Cu4Au4Ga (I4/mmm, No. 139)
functional: DFT-r2SCAN
σ_abs/V for a small spherical nanoparticle in water at λ = 400–700 nm: 27 μm²/μm³
σ_abs/V for a small spherical nanoparticle in water at λ = 700–1350 nm: 1.3 μm²/μm³